Calculated properties

We ran r2SCAN+U on La1 Mn2 O6 Sr1 (space group I-42m, No. 121) and found that its normalized volume derivative of the magnetic moment, (V/M)(dM/dV) is 0.46 and its bulk modulus is 181 GPa.
We ran r2SCAN on Cu1 Ga1 V2 (space group P4/mmm, No. 123) and found that its normalized volume derivative of the magnetic moment, (V/M)(dM/dV) is 2.08 and its bulk modulus is 141 GPa.
When Co2 Pt9 Zn1 (space group P4/mmm, No. 123) is calculated with r2SCAN, the normalized volume derivative of the magnetic moment, (V/M)(dM/dV) is 0.70 and the bulk modulus is 240 GPa.
We ran r2SCAN on Fe6 Sn6 Tm1 (space group P6/mmm, No. 191) (remark: 4f moments left out) and found that its normalized volume derivative of the magnetic moment, (V/M)(dM/dV) is 0.75 and its bulk modulus is 104 GPa.
When Ru3 Sc2 Zn1 (space group R-3m, No. 166) is calculated with r2SCAN, the normalized volume derivative of the magnetic moment, (V/M)(dM/dV) is 2.27 and the bulk modulus is 163 GPa.
When Fe1 Sn1 Ti1 (space group Pnma, No. 62) is calculated with r2SCAN, the normalized volume derivative of the magnetic moment, (V/M)(dM/dV) is 1.38 and the bulk modulus is 98.6 GPa.
We ran r2SCAN on Al2 Y2 Zn1 (space group C2/m, No. 12) and found that its normalized volume derivative of the magnetic moment, (V/M)(dM/dV) is 0.05 and its bulk modulus is 72.2 GPa.
We ran r2SCAN on Co1 Ge1 Mn1 (space group Ima2, No. 46) and found that its normalized volume derivative of the magnetic moment, (V/M)(dM/dV) is 0.61 and its bulk modulus is 145 GPa.
We ran r2SCAN on Co1 Fe1 N2 (space group R3m, No. 160) and found that its normalized volume derivative of the magnetic moment, (V/M)(dM/dV) is 2.08 and its bulk modulus is 135 GPa.
When Co2 Fe3 (space group P4/mmm, No. 123) is calculated with r2SCAN, the normalized volume derivative of the magnetic moment, (V/M)(dM/dV) is 0.42 and the bulk modulus is 195 GPa.
We ran r2SCAN on In2 N4 Sr5 (space group Cmce, No. 64) and found that its normalized volume derivative of the magnetic moment, (V/M)(dM/dV) is 0.40 and its bulk modulus is 58.2 GPa.
We ran r2SCAN on Fe1 Hf2 Rh1 (space group P4/mmm, No. 123) and found that its normalized volume derivative of the magnetic moment, (V/M)(dM/dV) is 2.47 and its bulk modulus is 171 GPa.
When Al2 Sn1 V6 (space group C2/m, No. 12) is calculated with r2SCAN, the normalized volume derivative of the magnetic moment, (V/M)(dM/dV) is 6.44 and the bulk modulus is 108 GPa.
We ran r2SCAN on CeAsS (space group Pnma) and found that its normalized volume derivative of the magnetic moment, (V/M)(dM/dV) is 0.74 and its bulk modulus is 68.1 GPa.
When Fe1 Hf2 Sb1 (space group P21/m, No. 11) is calculated with r2SCAN, the normalized volume derivative of the magnetic moment, (V/M)(dM/dV) is 1.67 and the bulk modulus is 119 GPa.
We ran r2SCAN on Au3 Mn1 Zn2 (space group P4/mmm, No. 123) and found that its normalized volume derivative of the magnetic moment, (V/M)(dM/dV) is 0.31 and its bulk modulus is 129 GPa.
We ran r2SCAN on Ni1 Pt5 Rh2 (space group Fmmm, No. 69) and found that its normalized volume derivative of the magnetic moment, (V/M)(dM/dV) is 2.42 and its bulk modulus is 241 GPa.
We ran r2SCAN on N2 Ti3 (space group P-3m1, No. 164) and found that its normalized volume derivative of the magnetic moment, (V/M)(dM/dV) is -1.41 and its bulk modulus is 202 GPa.
When Cu4 Hf1 Ti1 (space group Cmmm, No. 65) is calculated with r2SCAN, the normalized volume derivative of the magnetic moment, (V/M)(dM/dV) is 0.97 and the bulk modulus is 148 GPa.
We ran r2SCAN on YScSb (space group P4/nmm) and found that its normalized volume derivative of the magnetic moment, (V/M)(dM/dV) is 2.10 and its bulk modulus is 73.1 GPa.
When As2 La1 Ni5 (space group Immm, No. 71) is calculated with r2SCAN, the normalized volume derivative of the magnetic moment, (V/M)(dM/dV) is 4.80 and the bulk modulus is 141 GPa.
When Cr1 Mn1 Rh2 (space group P4/mmm, No. 123) is calculated with r2SCAN, the normalized volume derivative of the magnetic moment, (V/M)(dM/dV) is 1.01 and the bulk modulus is 171 GPa.
When Co3SnB (space group Pm-3m) is calculated with r2SCAN, the normalized volume derivative of the magnetic moment, (V/M)(dM/dV) is 1.49 and the bulk modulus is 191 GPa.
We ran r2SCAN on Cu1 Fe2 Hf3 (space group P4/mmm, No. 123) and found that its normalized volume derivative of the magnetic moment, (V/M)(dM/dV) is 3.25 and its bulk modulus is 136 GPa.
We ran r2SCAN on Al2 C1 Ca1 Fe2 (space group P4/mmm, No. 123) and found that its normalized volume derivative of the magnetic moment, (V/M)(dM/dV) is 1.77 and its bulk modulus is 96.5 GPa.
We ran r2SCAN on Sc2 Ti3 Zn2 (space group R3m, No. 160) and found that its normalized volume derivative of the magnetic moment, (V/M)(dM/dV) is 13.2 and its bulk modulus is 90.2 GPa.
When Fe1 Mn2 O4 (space group C2/m, No. 12) is calculated with r2SCAN+U, the normalized volume derivative of the magnetic moment, (V/M)(dM/dV) is 0.27 and the bulk modulus is 166 GPa.
We ran r2SCAN on Co4 La3 Zn2 (space group C2/m, No. 12) and found that its normalized volume derivative of the magnetic moment, (V/M)(dM/dV) is 1.57 and its bulk modulus is 67.5 GPa.
We ran r2SCAN on Ag1 Ca1 La1 Mg1 (space group P4mm, No. 99) and found that its normalized volume derivative of the magnetic moment, (V/M)(dM/dV) is 0.55 and its bulk modulus is 35.9 GPa.
We ran r2SCAN on CuRhAsO6 (space group P-31c) and found that its normalized volume derivative of the magnetic moment, (V/M)(dM/dV) is 0.03 and its bulk modulus is 153 GPa.
When NbFeB3 (space group Cmcm) is calculated with r2SCAN, the normalized volume derivative of the magnetic moment, (V/M)(dM/dV) is 3.39 and the bulk modulus is 253 GPa.
When C36 ScFe2 (space group P63/mmc) is calculated with r2SCAN, the normalized volume derivative of the magnetic moment, (V/M)(dM/dV) is 0.91 and the bulk modulus is 114 GPa.